First-principles data

[PBEsol+SOC] trigonal Cs2CeI6 in P-3m1: theoretical bandgap = 0.7 eV
[HSE06] monoclinic Ta2Nb7 in C2/m: theoretical bandgap = 0.0 eV